Computed values

α-quartz silicon(IV) oxide in P3₂21, B–H defect pair (B(Si)–Hᵢ), lowest-energy configuration for each charge state | HSEsol (remark: not checked against measurements) | P_min (q = 0), lowest principal value of the elastic dipole tensor P_ij (P > 0 for expansion): -3.3 eV | second-largest principal component of the elastic dipole tensor for charge state 0 (positive if the defect expands the lattice): -2.8 eV | elastic dipole tensor, max. principal value (q = 0, > 0 for expansion): 2.7 eV
O vacancy in amorphous In–Ga–Zn–O with a cation ratio In:Ga:Zn of 1:4:1, 174-atom cell, configuration 7 | HSE06 + transition-state theory with r2SCAN prefactors (remark: a learned potential made the glass; not checked against measurements) | defect diffusivity at 100 °C in charge state +2, as log10(D in cm²/s): -24.1 | defect diffusivity at 200 °C in charge state +2, as log10(D in cm²/s): -19.6 | defect diffusivity at 300 °C in charge state +2, as log10(D in cm²/s): -16.6 | defect diffusivity at 400 °C in charge state +2, as log10(D in cm²/s): -14.6
gaseous Si(CH3)3(CH2SiH2CH2SiH2OCH3) | ωB97X-D3(BJ) | electric dipole magnitude: 1.32 D
Nb_Si in TiSi₂(111) (C54 phase, Si termination, depth 0.6 Å), axis convention a < b < c | BEEF-vdW on rescaled rev-vdW-DF2 geometries (remark: the same calculation in rev-vdW-DF2 missed its lab check on pure metals; the clean surface is partly reconstructed) | formation energy of substitutional Nb on the Si site (referenced to the elemental solids): 1.88 eV | segregation energy E_seg with respect to the same type of site at a depth of 4.4 Å (negative if this site is favoured): 0.41 eV
α-Al2O3 in R-3c, In on Al's site, neutral, averaged over directions | r2SCAN + T-matrix and Boltzmann transport (remark: this method missed its lab check) | lattice contribution to the thermal conductivity at 300 K with 1 × 10¹⁷ defects per cm³: 39.5 W/m-K | lattice thermal conductivity at 300 K for a defect concentration of 1 × 10¹⁸ cm⁻³: 39.3 W/m-K | phonon thermal conductivity at 300 K and a defect density of 1 × 10¹⁹ cm⁻³: 37.4 W/m-K | 300 K lattice thermal conductivity at a defect density of 1E20 cm-3: 29.1 W/m-K | lattice thermal conductivity at 300 K for a defect concentration of 1 × 10²¹ cm⁻³: 14.6 W/m-K
HfO₂ in the polar orthorhombic Pca2_1 structure with Al replacing 12.5% and Ge replacing 6.25% of the cations, charge-balanced by vacancies on 3.12% of the O sites, cell relaxed to zero stress, single Hf₂₆Al₄Ge₂O₆₂ SQS, all units switched together via the tetragonal structure | r2SCAN meta-GGA (remark: not checked against measurements; the polar phase is strongly distorted; the tetragonal structure is distorted) | energy barrier for polarization reversal: 37.5 meV per formula unit | energy of the switched state relative to the initial state, with the dopant sites unchanged: 22.9 meV per formula unit | switched charge density along c divided by two (P_s): 30.0 μC/cm2
β-phase Si₃N₄ (0001) surface with areal densities of 6.0 NH₂/nm² and 6.0 NH/nm², band of the rock of NH2 bonded to two Si (one mode per cell) at the reacting site before the step N-MoF5* + NH3 → N-MoF4(NH2)* + HF (earlier: MoF6 binds at N-H and loses F as HF; one surface proton had also moved), in-plane cell area of 1.5 nm² | r2SCAN+rVV10 (remark: such values missed their lab check in r2SCAN+rVV10; less sure, as it couples to atoms that were held) | harmonic wavenumber: 774 cm^-1
Co(PF₃)(ads) → Co(ads) + PF₃(ads) on Co(0001) | harmonic transition-state theory on optB88-vdW//rev-vdW-DF2 (remark: the same calculation in rev-vdW-DF2 missed its lab check on barriers; a bond is so stretched that an adsorbate may be little more than its pieces; a ligand is bound by another atom than usual; no saddle, as the path falls straight to the products) | log10 k_f(200 °C) in s⁻¹: 12.7 | log10 k_f(300 °C) in s⁻¹: 12.6 | log10 k_f(400 °C) in s⁻¹: 12.5
B* on Ni(111) | optB88-vdW//rev-vdW-DF2 (remark: the same calculation in rev-vdW-DF2 missed its lab check) | formation energy relative to BH₃(g) and H₂(g): -0.48 eV
AlB2-type hafnium diboride | GGA-PBEsol | lattice constant a: 3.128 Å | unit-cell parameter c: 3.447 Å [expt.: a = 3.141, c = 3.47 Å (ZrB2 type, hexagonal, X-ray diffraction)]
single boron solute atom on a substitutional site 4.6 Å below the (100) surface of molybdenum | r2SCAN+rVV10 on rescaled rev-vdW-DF2 geometries (remark: the same calculation in rev-vdW-DF2 missed its lab check on pure metals) | E_subst for B replacing Mo, with μ(B) = E(BH₃, gas) − (3/2)E(H₂, gas) and μ(Mo) = E(solid Mo) per atom: 1.45 eV
InGaZnO₄ quenched into the amorphous state at 3 K ps⁻¹, O atom (bonded to 3 In and 1 Ga; 2.95 Å from the defect) at an O vacancy (charge 0; the missing O was bonded to 2 In and 1 Zn; nearest metals Zn at 1.6 Å, In at 1.9 Å, In at 1.9 Å, Ga at 3.3 Å and Zn at 3.6 Å) | LAK on r2SCAN geometries (remark: such values missed their lab check; a learned potential made the glass) | C_Q (e²qQ/h) of ¹⁷O: 1.60 MHz
Al in place of Hf at the 180° domain wall on (010) in polar orthorhombic (Pca21) Hf0.5Zr0.5O2, with the tetragonal pattern kept and the polar layers in register, cations ordered in planes that alternate along c, charge -1, defect at (0, 0, 0) of the non-polar parent's cell, one defect per 53 Å² of wall | HSE06 on r2SCAN+rVV10 geometries (remark: not checked against measurements; the wall slides freely from some places; the wall is held partway through a step, so it depends on the defects' spacing; uncorrected for its images' field, which can attract the wall) | E_b to the domain wall (positive if attractive): 0.336 eV
SiH3NMe2 adsorbate on the bare Ta(110) surface, 0.81 intact molecules per nm² | vdW-DF2 (remark: the same calculation in r2SCAN+rVV10 missed its lab check; at best metastable, as a reacted form is lower in r2SCAN+rVV10) | binding energy to the surface (negative if bound): -1.60 eV
two-atom system of uncharged H and Na in free space, lowest electronic state found, relative to the separated-atom limit | scalar-relativistic LDA (remark: not checked against measurements) | E_int at R = 0.05 Å: 2338.9 eV | E_int at R = 0.07 Å: 1510.4 eV | E_int at R = 0.1 Å: 919.3 eV | E_int at R = 0.125 Å: 656.3 eV | E_int at R = 0.15 Å: 487.4 eV | E_int at R = 0.2 Å: 288.7 eV
HfO₂ on SiO₂/Si(110), O atom (bonded to 2 Si at 1.61 to 1.67 Å with an angle of 139°; 3.3 Å from the defect's centre; 0.7 Å into the amorphous SiO2 from the Si/SiO2 interface at the channel's upper face) at a Si dangling bond (backed by three Si, a centre of the Pb family) (charge 0; spin moment 1 μB; 0.8 Å into the Si from the Si/SiO2 interface at the channel's upper face) in a stack | r2SCAN ΔSCF on HSE06 geometries (remark: atoms' shifts narrowly missed their lab check; one small model of the interface; the mean of any spin-split line) | defect-induced shift in the O 1s binding energy of the same atom: -0.01 eV
3C-carborundum in F4̄3m, vanadium replacing C, q = +3, V displaced from the lattice site on relaxation, similar to a vacancy–interstitial complex | GGA-PBEsol | d(V–Si) for the 7th closest Si atom among the neighbours of V and of its initial site: 3.50 Å | V–Si stretching force constant for the 7th nearest Si among the neighbors of V and of its initial site: -1.8 eV/Å²
diamond-cubic Ge in Fd-3m, interstitial C, in its lowest form at each charge | DD-r2SCAN | relaxation volume (charge state +1, electron reservoir at the VBM): 14.8 Å3 | relaxation volume of the defect with charge +1, electron chemical potential at the CBM: 22.5 Å3 | minimum dE_f/dε over defect orientations for biaxial tensile strain in the (001) plane, q = +1, E_F at the VBM: -158 meV/% | max. slope of formation energy vs. (001) biaxial tensile strain across orientational variants of the defect, q = +1, E_F = VBM: 49 meV/% | lowest slope of formation energy vs. tensile strain among defect orientations, uniaxial stress along [110], charge +1, Fermi level at the valence band maximum: -77 meV/% | upper limit over orientations of the formation energy vs. tensile strain slope, uniaxial stress along [110], charge +1, Fermi energy at the valence band edge: 74 meV/%
cleavage of the Si–N bond of the silicon nitride cluster model Si(OH)₂F-NHSiH₃ by HF in aqueous solution, 3 added explicit waters, c(etchant) = 1 mol/L, along the associative path | ωB97M-V/SMD//B3LYP-D4 (remark: this method missed its lab check) | ΔG of the product complex vs. separated reactants (25 °C): -39.2 kJ/mol
TiN(100) (clean surface), WCl5 adsorbed on a full inhibitor layer of acetylacetone (enol) (bound by Hacac → C5H7O2* + ½ H2; 3.4 per nm²), A = 1.78 nm² per cell | rev-vdW-DF2//r2SCAN+rVV10 (remark: not checked against measurements; the adsorbed precursor is ionized, so this holds only at about one per cell) | energy of molecular adsorption, with negative values meaning bound: -1.40 eV
sinoite (disilicon dinitride oxide), vacant Si site, charge -1, spin 1/2, about C1 symmetry, nucleus: Si with 1 O at 1.63 Å and 3 N at 1.71 to 1.74 Å, 1.71 Å from the atom with the most spin, the lower in isotropic coupling's size of 2 such | DD-PBE0 on HSE06 geometries (remark: this charge is never the stable one; the isotropic part lacks core polarization) | A_iso(²⁹Si): 32.0 MHz | anisotropic ²⁹Si hyperfine constant b (A∥ = a + 2b): -1.16 MHz
extra carbon atom in an interstitial position near the SiO₂/SiC(112̄0) boundary (4H polytype), 0.9 Å into the 4H-SiC from interface 1, bonded to 1 C + 2 Si at charge +2, bonded to 1 C + 3 Si at charge -2 | HISS (remark: one site in one model; one charge is only metastable; a lower state of another sort isn't counted; the defect moves or rebonds away from this site; not converged with the cell's size; the same calculation in HSE06 missed its lab check) | trap energy E_T − E_V for the 0/-2 transition, with E_V of 4H-SiC: 4.12 eV
gaseous Rh(acac)(C2H4)2, from the crystal with space group Pnma, 4 formula units per primitive cell | rev-vdW-DF2 | magnitude of the molecular dipole: 2.07 D | lowest harmonic frequency ω_min: 44 cm^-1 | ⟨Rh–O⟩: 2.040 Å | ⟨Rh–C⟩: 2.115 Å
gas-phase reaction HfCpCl3 + cyclo[CH2SiH2CH2SiH2] → Hf(CH2SiH2CH2SiH2Cl)CpCl2, second reactant: a molecular model of a carbosilane ring of two Si; surface modeled: a low-k organosilicate | PBE0-D3(BJ)//ωB97X-D3(BJ) (remark: not checked against measurements; another of the model's groups binds in the highest saddle, which may lie too low) | enthalpic barrier at 298 K from infinitely separated reactants along the singlet reaction path: 111.6 kJ/mol
monoclinic HfO2 in P21/c, Hg on Hf's site, net spin 1 μB at charge -3 and 0 μB at charge -4, in a metastable form at charge -4 | DD-r2SCAN (remark: one charge is never the lowest (negative U)) | ε(4-/3-) − E_v: 5.51 eV | E_c − ε(4-/3-): 1.07 eV
reaction between surface-bound NH and O that leaves OH and N adsorbed on an IrSi(011) surface terminated by silicon (axis lengths b < a < c) | rev-vdW-DF2 (remark: not checked against measurements) | reaction energy with each species adsorbed separately: -0.37 eV
ZnO in P63mc, Co on Zn's site at the I1 stacking fault on (0001), charge 0 | r2SCAN meta-GGA (remark: not checked against measurements) | segregation energy at the site closest to the fault plane (negative = bound): -0.007 eV | Δγ per 1% of sites (dilute random solution estimate): -0.2 mJ/m²
an isolated pair of neutral Ta and Tl atoms, lowest electronic state found, head-on collision, by centre-of-mass energy | scalar-relativistic r2SCAN (remark: not checked against measurements; lacks spin-orbit coupling, which matters here) | r_min(E = 1 eV): 2.172 Å | r_min(E = 3 eV): 2.052 Å | r_min(E = 10 eV): 1.830 Å | r_min(E = 30 eV): 1.571 Å | r_min(E = 100 eV): 1.276 Å
an isolated pair of neutral Li and Co atoms, lowest electronic state found, spin-unrestricted | scalar-relativistic r2SCAN | number of unpaired electrons (n_α − n_β) at r = 0.3 Å: 0.00 | number of unpaired electrons (n_α − n_β) at r = 0.35 Å: 0.00 | number of unpaired electrons (n_α − n_β) at r = 0.4 Å: 0.00 | number of unpaired electrons (n_α − n_β) at r = 0.45 Å: 0.00 | number of unpaired electrons (n_α − n_β) at r = 0.5 Å: 0.00 | number of unpaired electrons (n_α − n_β) at r = 0.6 Å: 0.00
GaMe3 adsorbed on fluorinated bixbyite Y2O3(111), with 3.1 bridging F per nm², 0.52 intact molecules per nm² | RPBE-D3//r2SCAN+rVV10 (remark: not checked against measurements) | binding energy to the surface (negative if bound): -1.35 eV
first transition state in the aqueous cleavage of the Si-N bond of Si(OH)3-N(SiH3)2 (a cluster model of silicon nitride) by HF with H3PO4, 3 further explicit waters, etchant at 1 mol/L, its parts already together, associative path; at this point: Si-F forms | B3LYP-D4/C-PCM | Si–N(leaving group) distance: 1.762 Å | imaginary frequency magnitude: 144 cm^-1 | bond-forming Si–F distance: 2.115 Å | angle between the incoming and leaving groups at the reaction center: 177 degrees
ZrCl₃ + HCl abstraction channel of the gas-phase H + ZrCl₄ reaction | transition-state theory with Eckart tunneling on CCSD(T)//ωB97X-D3(BJ) (remark: not checked against measurements; its basis overbinds saddles with such heavy atoms, so the barrier is probably too low) | log10(k_∞/cm³ molecule⁻¹ s⁻¹) at 100 °C: -16.9 | log10(k_∞/cm³ molecule⁻¹ s⁻¹) at 200 °C: -15.4 | log10(k_∞/cm³ molecule⁻¹ s⁻¹) at 300 °C: -14.4 | log10(k_∞/cm³ molecule⁻¹ s⁻¹) at 400 °C: -13.7